Compound; Symmetry; Case; Theory; Remark; Result
P42/nmc tetragonal Hf0.5Zr0.5O2, Cd on 6.25% of cation sites, compensating O vacancies on 3.12% of O sites; -; fully relaxed Hf15Zr15Cd2O62 supercell, one special quasi-random structure; r2SCAN+rVV10; "this method missed its lab check; the tetragonal cell is distorted, and is tetragonal only on average"; "mean static permittivity (at fixed strain) 29.7; lowest principal static permittivity (at fixed strain) 24.4; middle principal static permittivity (at fixed strain) 29.6; highest principal static permittivity (at fixed strain) 35.1"
Si(111), with one Cl on each top Si atom; -; "etch step (*Si)2SiCl2 + Cl2(g) → (*Si)SiCl3 + *SiCl (Cl2 breaking the Si-Si back bond; once the site has reacted with 1 Cl2), 1.15 nm² cell"; RPBE//r2SCAN+rVV10; "not checked against measurements; a ligand bridges two atoms, which the equation doesn't show; an adsorbed atom starts beneath the surface; includes the strain of a crowded layer; other bonds change too"; reaction energy (from the separated reactants to the product) 0.44 eV
Si adatom layer on Si/Ti-terminated Ti5Si3(0001); -; simulation cell of 1.44 nm² in the surface plane; r2SCAN+rVV10//rev-vdW-DF2; "not checked against measurements; at best metastable in rev-vdW-DF2; run without spin, with rev-vdW-DF2's change with spin added; the program warned about an electronic state"; mean formation energy per adsorbate (19.4 per nm², against SiH4(g) and H2(g)) -0.07 eV
gas-phase reaction Co(acac)3 → Co(acac)2 + acac; -; acac: acetylacetonato; a collision-limit estimate on ωB97M(2)//PBE0-D3(BJ); "not checked against measurements; the functionals disagree widely"; "log10 of an upper bound on the high-pressure rate constant in s⁻¹ (200 °C) -4.9; log10 of an upper bound on the high-pressure rate constant in s⁻¹ (300 °C) 0.1; log10 of an upper bound on the high-pressure rate constant in s⁻¹ (400 °C) 3.5"
a-InGaZnO4 (low density, 5.53 g/cc); -; "Zn atom (bonded to 4 O; 3.09 Å from the defect) at interstitial H (charge -1; as H on metal; nearest metals Zn at 1.6 Å, Zn at 1.7 Å, Zn at 2.9 Å, Zn at 3.1 Å and In at 3.3 Å)"; r2SCAN; "not checked against measurements; a learned potential made the glass; usually not the lowest form at this charge; without the cell's charged background, about 0.2 eV higher per unit of positive charge; with the core hole its sign may differ"; "initial-state Zn 1s binding-energy shift (relative to its element's mean in the defect-free film) 0.43 eV; initial-state Zn 1s binding-energy shift (relative to the same atom without the defect) -0.07 eV"
CFCO on Ru(0001); -; -; rev-vdW-DF2; this method missed its lab check; formation energy (against H2O(g), CH4(g), HF(g) and H2(g)) 3.06 eV
zinc selenide; F-43m, no. 216; γ-line for a rigid shift of 1/2[1-10] on the (111) plane, shuffle set, 3% compressive strain normal to the slip plane, including work against the constant normal stress; LDA on r2SCAN geometries; not checked against measurements; unstable stacking fault energy (also relaxed sideways) 692 mJ/m²
hydroxyl-terminated α-Al2O3(0001) (15.3 μ-OH/nm²); -; band of the O-H stretch of hydrogen-bonded OH bonded to two Al and Hf (2 modes per cell) at the reacting site after the step O-H* + HfCl4 → O-HfCl3* + HCl, lateral cell size 1.4 nm²; r2SCAN+rVV10; "such values missed their lab check in r2SCAN+rVV10; the product may have lower forms"; "harmonic wavenumber (intensity-weighted mean) 3385 cm-1; harmonic wavenumber with D in place of H 2464 cm-1"